Relaxed structures from a DFT study of Mo5Si3 (I4/mcm); W5Si3-type structure, in tension along [001]

They can include metastable forms, forms that only their symmetry keeps from distorting, and reference structures, such as a clean host or a free molecule. Many lattices were held, and may come from another functional.

The crystal (Mo5Si3), relaxed in r2SCAN with its tensile strain held at 1% and its other strains free:
{"group": "I4/mcm", "cell": {"a": 9.619, "c": 4.943}, "sites": [["Mo", "4b", 0, 0.5, 0.25], ["Mo", "16k", 0.0766, 0.2239, 0.5], ["Si", "4a", 0, 0, 0.25], ["Si", "8h", 0.167, 0.333, 0]]}

The crystal (Mo5Si3), relaxed in r2SCAN with its tensile strain held at 2.5% and its other strains free:
{"group": "I4/mcm", "cell": {"a": 9.587, "c": 5.017}, "sites": [["Mo", "4b", 0, 0.5, 0.25], ["Mo", "16k", 0.0763, 0.2237, 0.5], ["Si", "4a", 0, 0, 0.25], ["Si", "8h", 0.1668, 0.3332, 0]]}

The crystal (Mo5Si3), relaxed in r2SCAN with its tensile strain held at 5% and its other strains free:
{"group": "I4/mcm", "cell": {"a": 9.535, "c": 5.139}, "sites": [["Mo", "4b", 0, 0.5, 0.25], ["Mo", "16k", 0.0756, 0.2234, 0.5], ["Si", "4a", 0, 0, 0.25], ["Si", "8h", 0.1665, 0.3335, 0]]}

The crystal (Mo5Si3), relaxed in r2SCAN with its tensile strain held at 7.5% and its other strains free:
{"group": "I4/mcm", "cell": {"a": 9.484, "c": 5.261}, "sites": [["Mo", "4b", 0, 0.5, 0.25], ["Mo", "16k", 0.0747, 0.2229, 0.5], ["Si", "4a", 0, 0, 0.25], ["Si", "8h", 0.1663, 0.3337, 0]]}

The crystal (Mo5Si3), relaxed in r2SCAN with its tensile strain held at 10% and its other strains free:
{"group": "I4/mcm", "cell": {"a": 9.437, "c": 5.384}, "sites": [["Mo", "4b", 0, 0.5, 0.25], ["Mo", "16k", 0.0738, 0.2222, 0.5], ["Si", "4a", 0, 0, 0.25], ["Si", "8h", 0.1661, 0.3339, 0]]}

The crystal (Mo5Si3), relaxed in r2SCAN with its tensile strain held at 12.5% and its other strains free:
{"group": "I4/mcm", "cell": {"a": 9.39, "c": 5.506}, "sites": [["Mo", "4b", 0, 0.5, 0.25], ["Mo", "16k", 0.0729, 0.2214, 0.5], ["Si", "4a", 0, 0, 0.25], ["Si", "8h", 0.1658, 0.3342, 0]]}

The crystal (Mo5Si3), relaxed in r2SCAN with its tensile strain held at 15% and its other strains free:
{"group": "I4/mcm", "cell": {"a": 9.34, "c": 5.628}, "sites": [["Mo", "4b", 0, 0.5, 0.25], ["Mo", "16k", 0.0725, 0.2206, 0.5], ["Si", "4a", 0, 0, 0.25], ["Si", "8h", 0.165, 0.335, 0]]}

The crystal (Mo5Si3), relaxed in r2SCAN with its tensile strain held at 17.5% and its other strains free:
{"group": "I4/mcm", "cell": {"a": 9.295, "c": 5.751}, "sites": [["Mo", "4b", 0, 0.5, 0.25], ["Mo", "16k", 0.0725, 0.2199, 0.5], ["Si", "4a", 0, 0, 0.25], ["Si", "8h", 0.1638, 0.3362, 0]]}

The crystal (Mo5Si3), relaxed in r2SCAN with its tensile strain held at 20% and its other strains free:
{"group": "I4/mcm", "cell": {"a": 9.257, "c": 5.873}, "sites": [["Mo", "4b", 0, 0.5, 0.25], ["Mo", "16k", 0.0725, 0.2199, 0.5], ["Si", "4a", 0, 0, 0.25], ["Si", "8h", 0.1628, 0.3372, 0]]}

The crystal (Mo5Si3), relaxed in r2SCAN with its tensile strain held at 22.5% and its other strains free:
{"group": "I4/mcm", "cell": {"a": 9.218, "c": 5.995}, "sites": [["Mo", "4b", 0, 0.5, 0.25], ["Mo", "16k", 0.0726, 0.2202, 0.5], ["Si", "4a", 0, 0, 0.25], ["Si", "8h", 0.1617, 0.3383, 0]]}

The crystal (Mo5Si3), relaxed in r2SCAN with its tensile strain held at 25% and its other strains free:
{"group": "I4/mcm", "cell": {"a": 9.181, "c": 6.118}, "sites": [["Mo", "4b", 0, 0.5, 0.25], ["Mo", "16k", 0.0729, 0.2199, 0.5], ["Si", "4a", 0, 0, 0.25], ["Si", "8h", 0.1603, 0.3397, 0]]}

The crystal (Mo5Si3), relaxed in r2SCAN with its tensile strain held at 27.5% and its other strains free:
{"group": "I4/mcm", "cell": {"a": 9.148, "c": 6.24}, "sites": [["Mo", "4b", 0, 0.5, 0.25], ["Mo", "16k", 0.0736, 0.2191, 0.5], ["Si", "4a", 0, 0, 0.25], ["Si", "8h", 0.1587, 0.3413, 0]]}

The crystal (Mo5Si3), relaxed in r2SCAN with its tensile strain held at 30% and its other strains free:
{"group": "I4/mcm", "cell": {"a": 9.117, "c": 6.363}, "sites": [["Mo", "4b", 0, 0.5, 0.25], ["Mo", "16k", 0.0743, 0.2183, 0.5], ["Si", "4a", 0, 0, 0.25], ["Si", "8h", 0.1571, 0.3429, 0]]}

The crystal (Mo5Si3), relaxed in r2SCAN with its tensile strain held at 32.5% and its other strains free:
{"group": "I4/mcm", "cell": {"a": 9.089, "c": 6.485}, "sites": [["Mo", "4b", 0, 0.5, 0.25], ["Mo", "16k", 0.0749, 0.2177, 0.5], ["Si", "4a", 0, 0, 0.25], ["Si", "8h", 0.1555, 0.3445, 0]]}

The crystal (Mo5Si3), relaxed in r2SCAN with its tensile strain held at 35% and its other strains free:
{"group": "I4/mcm", "cell": {"a": 9.063, "c": 6.607}, "sites": [["Mo", "4b", 0, 0.5, 0.25], ["Mo", "16k", 0.0754, 0.217, 0.5], ["Si", "4a", 0, 0, 0.25], ["Si", "8h", 0.1542, 0.3458, 0]]}

The crystal (Mo5Si3), relaxed in r2SCAN with its tensile strain held at 40% and its other strains free:
{"group": "I4/mcm", "cell": {"a": 9.01, "c": 6.852}, "sites": [["Mo", "4b", 0, 0.5, 0.25], ["Mo", "16k", 0.0768, 0.2155, 0.5], ["Si", "4a", 0, 0, 0.25], ["Si", "8h", 0.1512, 0.3488, 0]]}

The crystal (Mo5Si3), relaxed in r2SCAN with its tensile strain held at 42.5% and its other strains free:
{"group": "I4/mcm", "cell": {"a": 8.983, "c": 6.974}, "sites": [["Mo", "4b", 0, 0.5, 0.25], ["Mo", "16k", 0.0778, 0.2144, 0.5], ["Si", "4a", 0, 0, 0.25], ["Si", "8h", 0.1493, 0.3507, 0]]}

The crystal (Mo5Si3), relaxed in r2SCAN with its tensile strain held at 45% and its other strains free:
{"group": "I4/mcm", "cell": {"a": 8.955, "c": 7.097}, "sites": [["Mo", "4b", 0, 0.5, 0.25], ["Mo", "16k", 0.0788, 0.2132, 0.5], ["Si", "4a", 0, 0, 0.25], ["Si", "8h", 0.1474, 0.3526, 0]]}

The crystal (Mo5Si3), relaxed in r2SCAN with its tensile strain held at 37.5% and its other strains free:
{"group": "I4/mcm", "cell": {"a": 9.035, "c": 6.73}, "sites": [["Mo", "4b", 0, 0.5, 0.25], ["Mo", "16k", 0.0762, 0.2162, 0.5], ["Si", "4a", 0, 0, 0.25], ["Si", "8h", 0.1526, 0.3474, 0]]}

The crystal (Mo5Si3), relaxed in PBEsol with its tensile strain held at 1% and its other strains free:
{"group": "I4/mcm", "cell": {"a": 9.586, "c": 4.92}, "sites": [["Mo", "4b", 0, 0.5, 0.25], ["Mo", "16k", 0.0764, 0.2243, 0.5], ["Si", "4a", 0, 0, 0.25], ["Si", "8h", 0.1674, 0.3326, 0]]}

The crystal (Mo5Si3), relaxed in PBEsol with its tensile strain held at 2.5% and its other strains free:
{"group": "I4/mcm", "cell": {"a": 9.553, "c": 4.993}, "sites": [["Mo", "4b", 0, 0.5, 0.25], ["Mo", "16k", 0.076, 0.2241, 0.5], ["Si", "4a", 0, 0, 0.25], ["Si", "8h", 0.1672, 0.3328, 0]]}

The crystal (Mo5Si3), relaxed in PBEsol with its tensile strain held at 5% and its other strains free:
{"group": "I4/mcm", "cell": {"a": 9.5, "c": 5.115}, "sites": [["Mo", "4b", 0, 0.5, 0.25], ["Mo", "16k", 0.0752, 0.2237, 0.5], ["Si", "4a", 0, 0, 0.25], ["Si", "8h", 0.1669, 0.3331, 0]]}

The crystal (Mo5Si3), relaxed in PBEsol with its tensile strain held at 7.5% and its other strains free:
{"group": "I4/mcm", "cell": {"a": 9.448, "c": 5.237}, "sites": [["Mo", "4b", 0, 0.5, 0.25], ["Mo", "16k", 0.0744, 0.2232, 0.5], ["Si", "4a", 0, 0, 0.25], ["Si", "8h", 0.1666, 0.3334, 0]]}

The crystal (Mo5Si3), relaxed in PBEsol with its tensile strain held at 10% and its other strains free:
{"group": "I4/mcm", "cell": {"a": 9.401, "c": 5.359}, "sites": [["Mo", "4b", 0, 0.5, 0.25], ["Mo", "16k", 0.0736, 0.2225, 0.5], ["Si", "4a", 0, 0, 0.25], ["Si", "8h", 0.1664, 0.3336, 0]]}

The crystal (Mo5Si3), relaxed in PBEsol with its tensile strain held at 12.5% and its other strains free:
{"group": "I4/mcm", "cell": {"a": 9.353, "c": 5.481}, "sites": [["Mo", "4b", 0, 0.5, 0.25], ["Mo", "16k", 0.0727, 0.2217, 0.5], ["Si", "4a", 0, 0, 0.25], ["Si", "8h", 0.166, 0.334, 0]]}

The crystal (Mo5Si3), relaxed in PBEsol with its tensile strain held at 15% and its other strains free:
{"group": "I4/mcm", "cell": {"a": 9.305, "c": 5.602}, "sites": [["Mo", "4b", 0, 0.5, 0.25], ["Mo", "16k", 0.0723, 0.2209, 0.5], ["Si", "4a", 0, 0, 0.25], ["Si", "8h", 0.1653, 0.3347, 0]]}

The crystal (Mo5Si3), relaxed in PBEsol with its tensile strain held at 17.5% and its other strains free:
{"group": "I4/mcm", "cell": {"a": 9.259, "c": 5.724}, "sites": [["Mo", "4b", 0, 0.5, 0.25], ["Mo", "16k", 0.0723, 0.2202, 0.5], ["Si", "4a", 0, 0, 0.25], ["Si", "8h", 0.1641, 0.3359, 0]]}

The crystal (Mo5Si3), relaxed in PBEsol with its tensile strain held at 20% and its other strains free:
{"group": "I4/mcm", "cell": {"a": 9.221, "c": 5.846}, "sites": [["Mo", "4b", 0, 0.5, 0.25], ["Mo", "16k", 0.0727, 0.2201, 0.5], ["Si", "4a", 0, 0, 0.25], ["Si", "8h", 0.1627, 0.3373, 0]]}

The crystal (Mo5Si3), relaxed in PBEsol with its tensile strain held at 22.5% and its other strains free:
{"group": "I4/mcm", "cell": {"a": 9.183, "c": 5.968}, "sites": [["Mo", "4b", 0, 0.5, 0.25], ["Mo", "16k", 0.0727, 0.2201, 0.5], ["Si", "4a", 0, 0, 0.25], ["Si", "8h", 0.1617, 0.3383, 0]]}

The crystal (Mo5Si3), relaxed in PBEsol with its tensile strain held at 25% and its other strains free:
{"group": "I4/mcm", "cell": {"a": 9.149, "c": 6.09}, "sites": [["Mo", "4b", 0, 0.5, 0.25], ["Mo", "16k", 0.0729, 0.2199, 0.5], ["Si", "4a", 0, 0, 0.25], ["Si", "8h", 0.1607, 0.3393, 0]]}

The crystal (Mo5Si3), relaxed in PBEsol with its tensile strain held at 27.5% and its other strains free:
{"group": "I4/mcm", "cell": {"a": 9.114, "c": 6.211}, "sites": [["Mo", "4b", 0, 0.5, 0.25], ["Mo", "16k", 0.0736, 0.2194, 0.5], ["Si", "4a", 0, 0, 0.25], ["Si", "8h", 0.159, 0.341, 0]]}

The crystal (Mo5Si3), relaxed in PBEsol with its tensile strain held at 30% and its other strains free:
{"group": "I4/mcm", "cell": {"a": 9.083, "c": 6.333}, "sites": [["Mo", "4b", 0, 0.5, 0.25], ["Mo", "16k", 0.0744, 0.2185, 0.5], ["Si", "4a", 0, 0, 0.25], ["Si", "8h", 0.1573, 0.3427, 0]]}

The crystal (Mo5Si3), relaxed in PBEsol with its tensile strain held at 32.5% and its other strains free:
{"group": "I4/mcm", "cell": {"a": 9.056, "c": 6.455}, "sites": [["Mo", "4b", 0, 0.5, 0.25], ["Mo", "16k", 0.0751, 0.2176, 0.5], ["Si", "4a", 0, 0, 0.25], ["Si", "8h", 0.1556, 0.3444, 0]]}

The crystal (Mo5Si3), relaxed in PBEsol with its tensile strain held at 35% and its other strains free:
{"group": "I4/mcm", "cell": {"a": 9.028, "c": 6.577}, "sites": [["Mo", "4b", 0, 0.5, 0.25], ["Mo", "16k", 0.0757, 0.2169, 0.5], ["Si", "4a", 0, 0, 0.25], ["Si", "8h", 0.1542, 0.3458, 0]]}

The crystal (Mo5Si3), relaxed in PBEsol with its tensile strain held at 40% and its other strains free:
{"group": "I4/mcm", "cell": {"a": 8.973, "c": 6.82}, "sites": [["Mo", "4b", 0, 0.5, 0.25], ["Mo", "16k", 0.0771, 0.2155, 0.5], ["Si", "4a", 0, 0, 0.25], ["Si", "8h", 0.1512, 0.3488, 0]]}

The crystal (Mo5Si3), relaxed in PBEsol with its tensile strain held at 42.5% and its other strains free:
{"group": "I4/mcm", "cell": {"a": 8.945, "c": 6.942}, "sites": [["Mo", "4b", 0, 0.5, 0.25], ["Mo", "16k", 0.0782, 0.2144, 0.5], ["Si", "4a", 0, 0, 0.25], ["Si", "8h", 0.1493, 0.3507, 0]]}

The crystal (Mo5Si3), relaxed in PBEsol with its tensile strain held at 45% and its other strains free:
{"group": "I4/mcm", "cell": {"a": 8.915, "c": 7.064}, "sites": [["Mo", "4b", 0, 0.5, 0.25], ["Mo", "16k", 0.0795, 0.2132, 0.5], ["Si", "4a", 0, 0, 0.25], ["Si", "8h", 0.1472, 0.3528, 0]]}

The crystal (Mo5Si3), relaxed in PBEsol with its tensile strain held at 37.5% and its other strains free:
{"group": "I4/mcm", "cell": {"a": 9.0, "c": 6.699}, "sites": [["Mo", "4b", 0, 0.5, 0.25], ["Mo", "16k", 0.0765, 0.2161, 0.5], ["Si", "4a", 0, 0, 0.25], ["Si", "8h", 0.1526, 0.3474, 0]]}

The crystal (Mo5Si3), relaxed in RPBE with its tensile strain held at 1% and its other strains free:
{"group": "I4/mcm", "cell": {"a": 9.699, "c": 4.991}, "sites": [["Mo", "4b", 0, 0.5, 0.25], ["Mo", "16k", 0.0766, 0.2241, 0.5], ["Si", "4a", 0, 0, 0.25], ["Si", "8h", 0.1671, 0.3329, 0]]}

The crystal (Mo5Si3), relaxed in RPBE with its tensile strain held at 2.5% and its other strains free:
{"group": "I4/mcm", "cell": {"a": 9.667, "c": 5.065}, "sites": [["Mo", "4b", 0, 0.5, 0.25], ["Mo", "16k", 0.0761, 0.2239, 0.5], ["Si", "4a", 0, 0, 0.25], ["Si", "8h", 0.1669, 0.3331, 0]]}

The crystal (Mo5Si3), relaxed in RPBE with its tensile strain held at 5% and its other strains free:
{"group": "I4/mcm", "cell": {"a": 9.613, "c": 5.188}, "sites": [["Mo", "4b", 0, 0.5, 0.25], ["Mo", "16k", 0.0754, 0.2234, 0.5], ["Si", "4a", 0, 0, 0.25], ["Si", "8h", 0.1666, 0.3334, 0]]}

The crystal (Mo5Si3), relaxed in RPBE with its tensile strain held at 7.5% and its other strains free:
{"group": "I4/mcm", "cell": {"a": 9.561, "c": 5.312}, "sites": [["Mo", "4b", 0, 0.5, 0.25], ["Mo", "16k", 0.0745, 0.2228, 0.5], ["Si", "4a", 0, 0, 0.25], ["Si", "8h", 0.1664, 0.3336, 0]]}

The crystal (Mo5Si3), relaxed in RPBE with its tensile strain held at 10% and its other strains free:
{"group": "I4/mcm", "cell": {"a": 9.513, "c": 5.435}, "sites": [["Mo", "4b", 0, 0.5, 0.25], ["Mo", "16k", 0.0735, 0.2222, 0.5], ["Si", "4a", 0, 0, 0.25], ["Si", "8h", 0.1662, 0.3338, 0]]}

The crystal (Mo5Si3), relaxed in RPBE with its tensile strain held at 12.5% and its other strains free:
{"group": "I4/mcm", "cell": {"a": 9.465, "c": 5.559}, "sites": [["Mo", "4b", 0, 0.5, 0.25], ["Mo", "16k", 0.0726, 0.2214, 0.5], ["Si", "4a", 0, 0, 0.25], ["Si", "8h", 0.1659, 0.3341, 0]]}

The crystal (Mo5Si3), relaxed in RPBE with its tensile strain held at 15% and its other strains free:
{"group": "I4/mcm", "cell": {"a": 9.417, "c": 5.683}, "sites": [["Mo", "4b", 0, 0.5, 0.25], ["Mo", "16k", 0.0723, 0.2206, 0.5], ["Si", "4a", 0, 0, 0.25], ["Si", "8h", 0.165, 0.335, 0]]}

The crystal (Mo5Si3), relaxed in RPBE with its tensile strain held at 17.5% and its other strains free:
{"group": "I4/mcm", "cell": {"a": 9.373, "c": 5.806}, "sites": [["Mo", "4b", 0, 0.5, 0.25], ["Mo", "16k", 0.0723, 0.22, 0.5], ["Si", "4a", 0, 0, 0.25], ["Si", "8h", 0.1638, 0.3362, 0]]}

The crystal (Mo5Si3), relaxed in RPBE with its tensile strain held at 20% and its other strains free:
{"group": "I4/mcm", "cell": {"a": 9.337, "c": 5.93}, "sites": [["Mo", "4b", 0, 0.5, 0.25], ["Mo", "16k", 0.0723, 0.22, 0.5], ["Si", "4a", 0, 0, 0.25], ["Si", "8h", 0.1629, 0.3371, 0]]}

The crystal (Mo5Si3), relaxed in RPBE with its tensile strain held at 22.5% and its other strains free:
{"group": "I4/mcm", "cell": {"a": 9.297, "c": 6.053}, "sites": [["Mo", "4b", 0, 0.5, 0.25], ["Mo", "16k", 0.0724, 0.2202, 0.5], ["Si", "4a", 0, 0, 0.25], ["Si", "8h", 0.1618, 0.3382, 0]]}

The crystal (Mo5Si3), relaxed in RPBE with its tensile strain held at 25% and its other strains free:
{"group": "I4/mcm", "cell": {"a": 9.261, "c": 6.177}, "sites": [["Mo", "4b", 0, 0.5, 0.25], ["Mo", "16k", 0.0728, 0.2199, 0.5], ["Si", "4a", 0, 0, 0.25], ["Si", "8h", 0.1605, 0.3395, 0]]}

The crystal (Mo5Si3), relaxed in RPBE with its tensile strain held at 27.5% and its other strains free:
{"group": "I4/mcm", "cell": {"a": 9.229, "c": 6.3}, "sites": [["Mo", "4b", 0, 0.5, 0.25], ["Mo", "16k", 0.0735, 0.2191, 0.5], ["Si", "4a", 0, 0, 0.25], ["Si", "8h", 0.1588, 0.3412, 0]]}

The crystal (Mo5Si3), relaxed in RPBE with its tensile strain held at 30% and its other strains free:
{"group": "I4/mcm", "cell": {"a": 9.198, "c": 6.424}, "sites": [["Mo", "4b", 0, 0.5, 0.25], ["Mo", "16k", 0.0743, 0.2182, 0.5], ["Si", "4a", 0, 0, 0.25], ["Si", "8h", 0.1571, 0.3429, 0]]}

The crystal (Mo5Si3), relaxed in RPBE with its tensile strain held at 32.5% and its other strains free:
{"group": "I4/mcm", "cell": {"a": 9.17, "c": 6.547}, "sites": [["Mo", "4b", 0, 0.5, 0.25], ["Mo", "16k", 0.0749, 0.2175, 0.5], ["Si", "4a", 0, 0, 0.25], ["Si", "8h", 0.1555, 0.3445, 0]]}

The crystal (Mo5Si3), relaxed in RPBE with its tensile strain held at 35% and its other strains free:
{"group": "I4/mcm", "cell": {"a": 9.143, "c": 6.671}, "sites": [["Mo", "4b", 0, 0.5, 0.25], ["Mo", "16k", 0.0754, 0.2169, 0.5], ["Si", "4a", 0, 0, 0.25], ["Si", "8h", 0.1542, 0.3458, 0]]}

The crystal (Mo5Si3), relaxed in RPBE with its tensile strain held at 40% and its other strains free:
{"group": "I4/mcm", "cell": {"a": 9.09, "c": 6.918}, "sites": [["Mo", "4b", 0, 0.5, 0.25], ["Mo", "16k", 0.0769, 0.2153, 0.5], ["Si", "4a", 0, 0, 0.25], ["Si", "8h", 0.1511, 0.3489, 0]]}

The crystal (Mo5Si3), relaxed in RPBE with its tensile strain held at 42.5% and its other strains free:
{"group": "I4/mcm", "cell": {"a": 9.062, "c": 7.041}, "sites": [["Mo", "4b", 0, 0.5, 0.25], ["Mo", "16k", 0.078, 0.2143, 0.5], ["Si", "4a", 0, 0, 0.25], ["Si", "8h", 0.1492, 0.3508, 0]]}

The crystal (Mo5Si3), relaxed in RPBE with its tensile strain held at 45% and its other strains free:
{"group": "I4/mcm", "cell": {"a": 9.033, "c": 7.165}, "sites": [["Mo", "4b", 0, 0.5, 0.25], ["Mo", "16k", 0.0792, 0.213, 0.5], ["Si", "4a", 0, 0, 0.25], ["Si", "8h", 0.1472, 0.3528, 0]]}

The crystal (Mo5Si3), relaxed in RPBE with its tensile strain held at 37.5% and its other strains free:
{"group": "I4/mcm", "cell": {"a": 9.115, "c": 6.794}, "sites": [["Mo", "4b", 0, 0.5, 0.25], ["Mo", "16k", 0.0762, 0.216, 0.5], ["Si", "4a", 0, 0, 0.25], ["Si", "8h", 0.1525, 0.3475, 0]]}
